| Compound | Symmetry | Case | Method | Remark | ²⁹Si isotropic hyperfine coupling constant [MHz] | ²⁹Si anisotropic hyperfine parameter b (with A∥ = a + 2b) [MHz] |
|---|---|---|---|---|---|---|
| diamond cubic silicon | - | (Sn_Si–N_i) defect complex, charge 0, spin 1/2, about Cs symmetry, nucleus: Si with 4 Si at 2.29 to 2.36 Å, 2.29 Å from the atom with the most spin, mean of 2 alike | DD-PBE0 on HSE06 geometries | sensitive to the k-mesh; the isotropic part lacks core polarization | -14.0 | -1.33 |
| beta-Si3N4 | P63/m | Sb on Si's site, charge 0, spin 1/2, about Cs symmetry, nucleus: Si with 4 N at 1.67 to 1.74 Å, 3.07 Å from the atom with the most spin, mean of 2 alike | hybrid DFT (HSE06) | this charge is never the stable one; the isotropic part lacks core polarization | -6.34 | -2.50 |
| 4H-silicon carbide | No. 186 | O_i, 4H polytype, charge +1, spin 1/2, about Cs symmetry, nucleus: Si with 1 O at 1.76 Å and 3 C at 1.83 to 1.86 Å, 2.55 Å from the atom with the most spin, mean of 2 alike | PBEsol on HSE06 geometries | the isotropic part lacks core polarization | -25.9 | -1.81 |
| alpha-quartz silicon dioxide | No. 154 | (N_O–N_O) defect complex, charge +1, spin 1/2, about C1 symmetry, nucleus: Si with 3 O at 1.59 to 1.62 Å and 1 N at 1.87 Å, 1.87 Å from the atom with the most spin | PBEsol on HSE06 geometries | the isotropic part lacks core polarization | 7.96 | -1.61 |